CaLaNi (space group I4mm); HSE06 (remark: doubtful: it includes the strain energy of another functional's geometry); formation energy from the elements: -0.08 eV atom⁻¹
CsK3Au2Bi2 (space group Pm); PBEsol; formation energy from the elements: -0.39 eV atom⁻¹
PdS2F (space group C222_1); PBEsol; formation energy from the elements: -0.64 eV atom⁻¹
AgCuMgSiTe4 (space group I-4); PBEsol; formation energy from the elements: -0.23 eV atom⁻¹